Calculated properties

We ran r²SCAN on Pt3Se4Te2 [P3m1, trigonal] and found that its N(E) within ~0.2 eV of E_F is 0.286 states/eV per atom. When the (010) surface of IrRhPd2 [C2/m] (4.1 Å film) is calculated with GGA-PBEsol, the N(E) within ~0.2 eV of E_F is 1.847 states/eV per atom. We ran GGA-PBEsol on the MoSi2-type Ti2Zn (001) surface (10.7 Å thick) and found that its N(E) within ~0.2 eV of E_F is 1.355 states/eV per atom. We ran r²SCAN on the Ni3Al2Sb2 (010) surface [Cm, monoclinic] (3.9 Å thick) and found that its N(E) within ~0.2 eV of E_F is 0.634 states/eV per atom. When a free-standing 2D crystal of NbSSe [P3m1, trigonal] (3 monolayers) is calculated with PBE+D3(BJ), the N(E) within ~0.2 eV of E_F is 0.594 states/eV per atom. We ran PBE+D3(BJ) on the AuLiGa (110) surface [F-43m, cubic] (14.9 Å thick) and found that its N(E) within ~0.2 eV of E_F is 0.424 states/eV per atom. We ran GGA-PBE on the fcc nickel (001) surface (5.3 Å thick) and found that its N(E) within ~0.2 eV of E_F is 1.674 states/eV per atom, its spin polarisation in the vicinity of the Fermi level is -78.26 % and its largest on-site spin moment is 0.745 μB. When a (100) slab of ordered Zr0.5Ti0.5Si (about 10 Å thick, orientation given in the ordered crystal's axes, with niobium in place of the outermost zirconium) is calculated with r²SCAN, the N(E) within ~0.2 eV of E_F is 0.518 states/eV per atom. We ran PW91 on the MoSi2-type Au2Al (001) surface (17.4 Å thick) and found that its N(E) within ~0.2 eV of E_F is 0.261 states/eV per atom. When the hexagonal iron germanide (10-10) surface [P6/mmm, hexagonal] (15.6 Å thick) is calculated with r²SCAN, the N(E) within ~0.2 eV of E_F is 0.539 states/eV per atom, the spin polarisation in the vicinity of the Fermi level is -12.21 % and the largest on-site spin moment is 2.343 μB. When the TiTaC (110) surface [Imma, orthorhombic] (6.5 Å thick) is calculated with GGA-PBEsol, the N(E) within ~0.2 eV of E_F is 0.643 states/eV per atom. We ran LDA on a free-standing 2D crystal of HfZrTiSe6 [P312, trigonal] (1-layer) and found that its N(E) within ~0.2 eV of E_F is 0.144 states/eV per atom. When TiHfCN [R3m, rhombohedral] is calculated with r²SCAN+SOC, the N(E) within ~0.2 eV of E_F is 0.286 states/eV per atom and the mean carrier speed at the Fermi energy is 6.953 10⁵ m/s. When the SrAlGe (11-20) surface [P-6m2, hexagonal] (8.7 Å thick) is calculated with LDA, the N(E) within ~0.2 eV of E_F is 0.524 states/eV per atom. We ran GGA-PBE on the CaPd2P2 (100) surface [I4/mmm, tetragonal] (8.2 Å thick) (remark: doubtful) and found that its N(E) within ~0.2 eV of E_F is 0.362 states/eV per atom. We ran PW91 on the L12 Ag3In (111) surface (7.3 Å thick) (remark: doubtful) and found that its N(E) within ~0.2 eV of E_F is 0.546 states/eV per atom. When a (100) slab of AgIn (about 7 Å thick, orientation given in the ordered crystal's axes, with aluminum in place of the outermost indium) is calculated with r²SCAN, the N(E) within ~0.2 eV of E_F is 0.308 states/eV per atom. When the (10-11) surface of Ni6MoSi6 [P6/mmm] (7.4 Å film) is calculated with GGA-PBE, the N(E) within ~0.2 eV of E_F is 0.622 states/eV per atom. When the ZrMoN2 (11-20) surface [P-6m2, hexagonal] (8.8 Å thick) is calculated with GGA-PBEsol, the N(E) within ~0.2 eV of E_F is 0.493 states/eV per atom. When the NiFe (100) surface [Pmmn, orthorhombic] (5.0 Å thick) is calculated with r²SCAN, the N(E) within ~0.2 eV of E_F is 0.933 states/eV per atom, the spin polarisation in the vicinity of the Fermi level is -67.02 % and the largest on-site spin moment is 3.150 μB. We ran GGA-PBE on the (110) surface of CeS [Fm-3m] (10.1 Å film) (remark: doubtful) and found that its N(E) within ~0.2 eV of E_F is 3.510 states/eV per atom. When the MnP-type platinum silicide (100) surface (8.5 Å thick) is calculated with GGA-PBE, the N(E) within ~0.2 eV of E_F is 0.354 states/eV per atom. When TiSnS4 [C2/m, monoclinic] is calculated with LDA, the N(E) within ~0.2 eV of E_F is 0.202 states/eV per atom. When PdZnAl [F-43m, cubic] is calculated with GGA-PBE, the N(E) within ~0.2 eV of E_F is 0.405 states/eV per atom and the mean carrier speed at the Fermi energy is 10.32 10⁵ m/s.